* FeRu3CoNi2 (space group Amm2): PET-OMat-S (machine-learned potential) (remark: doubtful: the cell and its end members may not have kept one structure) ΔH_mix relative to Fe4CoNi2 (Fmm2) and Ru4CoNi2 (Fmm2) 24.38 meV atom⁻¹
* orthorhombic Fe3Ru5Co2Ni4 (space group #38): BEEF-vdW (remark: doubtful: it includes the strain energy of another functional's geometry) ΔH_mix relative to Fe4CoNi2 (Fmm2) and Ru4CoNi2 (Fmm2) 50.30 meV atom⁻¹